Comparing methods with experiment: density

FeCl3 (R-3): measured: 2.9 g/cm³ (molysite, measured specific gravity); 2.904 g/cm³ (molysite); 2.898 g/cm³ (298 K) | calculated: DFT-PBE 2.43 g/cm³
T′-Nd2CuO4: measured: 7.3 g/cm³ (tetragonal) | calculated: DFT-PBE 7.385 g/cm³; r2SCAN+rVV10 7.3 g/cm³; r2SCAN+U 7.21 g/cm³; DFT-r2SCAN 7.22 g/cm³
MgAl2(AsO4)2(OH)2·8H2O (P-1): measured: 2.46 g/cm³ (maghrebite, triclinic, X-ray density from cell) | calculated: DFT-r2SCAN 2.55 g/cm³; derived from the RPA on the volume (on r2SCAN's orbitals) 2.52 g/cm³
monoclinic WO3 (P21/c): measured: 7.16 g/cm³ (crystalline, approximate); 7.27 g/cm³ (X-ray density) | calculated: DFT-PBE 6.705 g/cm³; DFT-HSE06 7.001 g/cm³; DFT-PBEsol 7.002 g/cm³; r2SCAN+rVV10 7.5 g/cm³; DFT-r2SCAN 7.18 g/cm³; r2SCAN+U 7.21 g/cm³
TlClO3 (R3m): measured: 5.5 g/cm³ (trigonal) | calculated: DFT-r2SCAN 5.59 g/cm³; DFT-HSE06 4.97 g/cm³
scheelite-type BaWO4: measured: 6.4 g/cm³ (tetragonal); 6.35 g/cm³ (tetragonal) | calculated: DFT-PBE 6.104 g/cm³; r2SCAN0 6.4 g/cm³; DFT-r2SCAN 6.33 g/cm³; DFT-HSE06 6.281 g/cm³; PBE0 6.29 g/cm³; r2SCANh 6.36 g/cm³; DFT-PBEsol 6.481 g/cm³; B3LYP 6.08 g/cm³
kaolinite Al2Si2O5(OH)4: measured: 2.58 g/cm³ (kaolin); 2.6 g/cm³ (kaolinite, specific gravity); 2.63 g/cm³ (kaolinite, from specific gravity) | calculated: derived from the RPA on the volume (on r2SCAN's orbitals) 2.588 g/cm³; r2SCAN+rVV10 2.65 g/cm³; r2SCAN+D3(BJ) 2.658 g/cm³; r2SCAN+D4 2.64 g/cm³
ThPb3 (Pm-3m): measured: 12.31 g/cm³ (L12, X-ray density, X-ray powder diffraction); 12.38 g/cm³ (L12, 298 K, X-ray powder diffraction) | calculated: DFT-PBE 11.89 g/cm³; DFT-r2SCAN 12.09 g/cm³; r2SCAN+rVV10 12.32 g/cm³
LiBeN2H5F4 (Pna21): measured: 1.87 g/cm³ | calculated: DFT-r2SCAN 1.91 g/cm³
Tm2O3 (Ia-3): measured: 8.9 g/cm³; 8.889 g/cm³ (Mn2O3 type, 293 K, X-ray); 8.77 g/cm³ (cubic) | calculated: DFT-r2SCAN 9.15 g/cm³; DFT-HSE06 9.14 g/cm³
LiFePO4 (Pnma): measured: 3.6 g/cm³ (olivine, theoretical (X-ray) density); 3.5 g/cm³; 3.44 g/cm³ | calculated: DFT-HSE06 3.6 g/cm³; r2SCAN+U 3.6 g/cm³; DFT-r2SCAN 3.64 g/cm³; DFT-PBEsol 3.669 g/cm³; r2SCAN+rVV10 3.69 g/cm³
kambaldaite (NaNi4(CO3)3(OH)3·3H2O): measured: 3.193 g/cm³ (kambaldaite, calculated from measured cell, X-ray density); 3.18 g/cm³ (kambaldaite) | calculated: r2SCAN+U 3.2 g/cm³; r2SCAN+U+rVV10 3.26 g/cm³